At the DFT (PBEsol) level, a Sb dopant on a Ge site (Sb_Ge) in GeSiO4 (space group I4_1md) (1 in every 6 substituted) shows a cell parameter a of 6.172 angstrom, a lattice constant c of 5.657 angstrom, an avg. dopant–NN distance (6 neighbors) of 2.035 angstrom and a change in average atomic volume of 4.082 %. At the HSE06@PBE level, In3GaSe2S2 (space group P3m1) shows a calculated band gap E_g of 1.3 eV. At the r2SCAN meta-GGA level, LaPd2Ge2 (space group I4/mmm) shows a N(E) within ~0.2 eV of E_F of 0.508 states/eV per atom. According to PET-OMat-S (machine-learned potential), Mo2Ga5 (space group P4/mbm) has a C11 of -13.06 GPa, a C12 of 287.6 GPa, a C13 of 75.71 GPa, a C33 of 244.9 GPa and a C44 of 44.84 GPa. According to DFT (PBEsol), a Cu dopant on a Ni site (Cu_Ni) in tetragonal spinel nickel chromite (1 in every 4 substituted) has a substitution energy E_sub of -0.2 eV. At the DFT (PBEsol) level, a nanosheet of Pt2Se3Te (remark: doubtful) shows a conduction band minimum below the vacuum level of 4.9 eV. According to HSE06 hybrid DFT, the (0 1 0) surface plane of LiCoF4 (space group P2_1/c) (t_film = 7.2 Å) (remark: not the ground state) has a calculated band gap E_g of 3.7 eV. At the r2SCAN meta-GGA level, an In dopant on an Al site (In_Al) in Ti5Al2C3 (space group R-3m) (16.7% In-doped) shows a N(E) within ~0.4 eV of E_F of 0.308 states/eV per atom. According to r2SCAN meta-GGA, Al4PAs3 (space group Pmm2) ((001) biaxial strain, ε_∥ = -2.4%) has a calculated widest gap in the density of states around E_F of 1.421 eV and a calculated gap between the highest occupied and lowest unoccupied levels of 1.421 eV. According to DFT (PBE), the (0001) surface plane of 4H-copper (t_film = 10.5 Å) has a vacuum work function of 4.7 eV. Experiment gives Cu (fcc, Fm-3m) a work function of 4.65 eV (polycrystal, photoelectric). According to DFT-LDA, a nanosheet of InGaSe2 has a calculated band gap E_g of 1.5 eV. According to DFT (PBE), the (10-11) surface of alpha-Ga2O3 (space group R-3c) (4.2 Å film) has a calculated E_g (direct) of 2.264 eV. As measured, bulk Ga2O3 (α (corundum), R-3c) has a smallest direct gap of 5.3 eV. According to PET-OMat-S (machine-learned potential), the (0 0 1) surface plane of PtNi2 (space group P2/m) (t_film = 6.3 Å) has a surface energy σ of 1.5 J/m2. At the EAM (force field) level, fcc cobalt shows a bulk modulus of 197 GPa. In the lab, it shows a bulk modulus of 187 GPa (fcc). According to DFT (PBEsol), Ge6Se7S5 (space group P1) has a CBM effective mass of 1.06 m_0. At the WC level, a (111) slab of silver (roughly 9 Å in thickness, outermost Ag sites occupied by Pd) shows a vacuum work function of 5.3 eV.